[r²SCAN with spin–orbit coupling] Ba2SrCaSb2O (space group No. 71) (remark: The undoped crystal's own electrons and holes change the coefficient by 10 μV/K or more up to 10¹⁹ per cm³ at 900 K, and the second set's often at heavier doping and lower temperature too. Those values hang on the gap, and on giving electrons and holes the same relaxation time. r2SCAN usually makes a gap too narrow. HSE06 gives these bands a gap of 0.76 eV): Seebeck coefficient at zero doping and 300 K with 1/τ(E) ∝ DOS(E) = -349 uV/K, Seebeck coefficient at zero doping and 600 K with 1/τ(E) ∝ DOS(E) = -220 uV/K, Seebeck coefficient at zero doping and 900 K with 1/τ(E) ∝ DOS(E) = -164 uV/K
[r²SCAN with spin–orbit coupling] BaSr2As2 (space group No. 164): Seebeck coefficient at zero doping and 900 K with 1/τ(E) ∝ DOS(E) = -928 uV/K